Computed values

According to HSE06 on r2SCAN+rVV10 geometries, Be-Si co-doped wurtzite GaN with 16.7% Be and 16.7% Si on the cation sites (σ = 0, single SQS configuration, Ga32Be8Si8N48) (remark: this method missed its lab check) has a calculated band gap Eg (counting any defect levels) of 3.58 eV. At the DFT-PBEsol level, ZrO2 in the orthorhombic Pbcn structure with 6.25% Ba and 12.5% Ta substitution on the cation sublattice (σ = 0, single SQS configuration, Zr26Ta4Ba2O64) (remark: not checked against measurements) shows a calculated band gap Eg (counting any defect levels) of 3.65 eV. According to DFT-HSE06, tetragonal HfO2 (P42/nmc) with anion-sublattice substitution of 1.56% N and 1.56% H (no applied stress or strain, modeled with a Hf32O62NH cell) (remark: not checked against measurements) has a calculated band gap Eg (counting any defect levels) of 5.47 eV. At the HSE06 on r2SCAN+rVV10 geometries level, perovskite BaZrO3 with 1 La for Ba and 1 Li for Ba in 8 formula units (lowest arrangement found, stress-free, space group Pm) (remark: not checked against measurements) shows a calculated band gap Eg of 4.93 eV. According to HSE06 on r2SCAN+rVV10 geometries, La-doped polar orthorhombic (Pca2_1) HfO2 with La on 6.25% of cation sites, compensating vacancies on 1.56% and uncompensated vacancies on 1.56% of the O sites (fully relaxed, one Hf30La2O62 SQS, uniform shift-across (SA) switching path through Pbcm, O passing through the cation planes) (remark: an electronic state is unsure; a structure wasn't relaxed in its final electronic state) has a calculated band gap Eg (at the transition state) of 1.86 eV. At the DFT (LDA) level, antipolar orthorhombic (Pbca) HfO2 doped with 6.25 cat.% Nd, charge-compensated by oxygen vacancies on 1.56% of the O sites (coherent with the (001) plane of the polar phase at -2% biaxial strain, in its own most stable orientation, one SQS supercell (Hf30Nd2O63)) (remark: not checked against measurements; 4f levels left out) shows a calculated band gap Eg (counting any defect levels) of 3.51 eV. According to HSE06 on r2SCAN+rVV10 geometries, antipolar orthorhombic (Pbca) ZrO2 with Lu on 6.25% of the cation sites and compensating vacancies on 1.56% of the O sites (clamped to the polar phase's (001) plane at -2% biaxial strain, in its own lowest orientation, one quasi-random Zr30Lu2O63 cell) (remark: not checked against measurements) has a calculated band gap Eg (counting any defect levels) of 4.94 eV. According to HSE06 on r2SCAN+rVV10 geometries, polar orthorhombic (Pca21) HfO2 with Gd on 6.25% of the cation sites and F on 3.12% of the anion sites (unstressed, one Hf30Gd2O62F2 SQS, +P to −P along the lowest unconstrained path located, 32 f.u. switched) (remark: 4f levels left out) has a calculated band gap Eg (at the transition state) of 6.01 eV. According to HSE06 on r2SCAN+rVV10 geometries, Sc-substituted polar orthorhombic Hf0.25Zr0.75O2 with Sc on 6.25% of cation sites and 1.56% of the O sites vacant to compensate it (mechanically free, single SQS configuration Zr23Hf7Sc2O63, uniform polarization flip, spacer layers turn polar and polar layers turn into spacers) has a calculated band gap Eg (at the transition state) of 5.46 eV. At the HSE06 on r2SCAN+rVV10 geometries level, magnesium and tungsten co-doped tetragonal-phase Hf0.5Zr0.5O2 (P42/nmc), at 3.12% and 3.12% of cation sites, respectively (σ = 0, single SQS configuration, Hf15Zr15MgWO64) (remark: not checked against measurements) shows a calculated band gap Eg (counting any defect levels) of 4.24 eV. At the r2SCAN+rVV10 level, (Zn, Hf) co-doped layered hexagonal AlN with 8.33% Zn and 8.33% Hf on the cation sites, layers held flat (epitaxially strained to the (0001) plane of the wurtzite phase at +2% biaxial strain, single Al40Zn4Hf4N48 SQS) (remark: the same calculation in HSE06 missed its lab check) shows a calculated band gap Eg (counting any defect levels) of 2.58 eV. At the DFT-HSE06 level, polar orthorhombic (Pca21) Hf0.5Zr0.5O2 with Gd on 12.5% of the cation sites and F on 6.25% of the anion sites (σ = 0, single SQS configuration, Hf14Zr14Gd4O60F4) (remark: not checked against measurements; 4f levels left out) shows a calculated band gap Eg (counting any defect levels) of 5.71 eV. At the r2SCAN+rVV10 level, Hf-site co-substituted SrHfO3 perovskite (1 In + 1 Ta, 8-f.u. cell) (most stable of the configurations tested, unstressed P-1 structure) (remark: not checked against measurements) shows a calculated band gap Eg of 3.78 eV. According to DFT (LDA), (Zn, Hf) co-doped layered hexagonal Al0.75Sc0.25N with 4.17% Zn and 4.17% Hf on the cation sites, layers held flat (σ = 0, single SQS configuration, Al32Sc12Hf2Zn2N48) (remark: the same calculation in HSE06 missed its lab check) has a calculated band gap Eg (counting any defect levels) of 1.71 eV. At the DD-PBE0 on r2SCAN+rVV10 geometries level, a perovskite BaTiO3/BaSnO3 (110) superlattice (period: 1 + 1 cation planes, stress: zero, space group: P4mm) (remark: not checked against measurements) shows a calculated band gap Eg of 4.41 eV. According to DFT (LDA), monolayer SiGeSeTe adopting the SnS structure, with Si and Se located above Ge and Te (after relaxation of an initially polar structure) (remark: not checked against measurements; another form is lower than the polar one) has a calculated band gap Eg of 0.47 eV. At the DFT-PBEsol level, antipolar orthorhombic (Pbca) Hf0.5Zr0.5O2 doped with 6.25 cat.% Lu, charge-compensated by oxygen vacancies on 1.56% of the O sites (coherent with the (001) plane of the polar phase at -2% biaxial strain, in its own most stable orientation, one SQS supercell (Hf15Zr15Lu2O63)) (remark: not checked against measurements) shows a calculated band gap Eg (counting any defect levels) of 3.50 eV. At the DFT-PBEsol level, polar orthorhombic (Pca21) ZrO2 with Y on 6.25% of the cation sites and H on 3.12% of the anion sites (σ = 0, single SQS configuration, Zr30Y2O62H2) (remark: not checked against measurements) shows a calculated band gap Eg (counting any defect levels) of 3.83 eV. According to r2SCAN+rVV10, zinc blende GaN with Zn on 4.17% of the cation sites and Sn on 4.17% of the cation sites (stress-free, one quasi-random Ga44Zn2Sn2N48 cell) (remark: the same calculation in HSE06 missed its lab check) has a calculated band gap Eg (counting any defect levels) of 1.34 eV. According to DFT-PBEsol, tetragonal (P42/nmc) HfO2 with Sc on 6.25% of the cation sites and P on 6.25% of the cation sites (stress-free, one quasi-random Hf28Sc2P2O64 cell) (remark: not checked against measurements; the tetragonal cell is distorted, and is tetragonal only on average) has a calculated band gap Eg (counting any defect levels) of 4.34 eV. According to r2SCAN+rVV10, antipolar orthorhombic (Pbca) Hf0.5Zr0.5O2 doped with 12.5 cat.% Gd, charge-compensated by oxygen vacancies on 3.12% of the O sites (coherent with the (111) plane of the polar phase at +2% biaxial strain, in its own most stable orientation, one SQS supercell (Hf14Zr14Gd4O62)) (remark: not checked against measurements; 4f levels left out) has a calculated band gap Eg (counting any defect levels) of 4.23 eV. At the DFT (LDA) level, an antiparallel bilayer of H-WTe2 on SnS2 in AbC BaB stacking (stacking written from the bottom layer up, anion sites capitalized, lattice mismatch fully accommodated by strain) (remark: not checked against measurements; rough, as the gap is nearly or fully closed; a negative gap means that bands overlap) shows a calculated band gap Eg of -0.01 eV. According to HSE06 on r2SCAN+rVV10 geometries, polar Pca2₁ HfO2 with cation-site fractions of 3.12% Si and 3.12% Ti (mechanically free, single SQS configuration Hf30SiTiO64, uniform polarization flip, spacer layers turn polar and polar layers turn into spacers) has a calculated band gap Eg (at the transition state) of 5.08 eV. At the DFT-r2SCAN level, layered hexagonal (held flat) ZnO with Be on 8.33% of the cation sites (clamped to the wurtzite phase's (0001) plane at 0% biaxial strain, one quasi-random Zn44Be4O48 cell) (remark: the same calculation in HSE06 missed its lab check) shows a calculated band gap Eg (counting any defect levels) of 1.60 eV.